Crystal  Space group  Functional  Remark  Excess enthalpy over a mechanical mixture of Pca21 PdSeS and Pca21 PdSeTe [meV atom⁻¹]
Pd4Se4Te3S  P1  DFT (PBEsol)  doubtful: the cell and its end members may not have kept one structure  28.42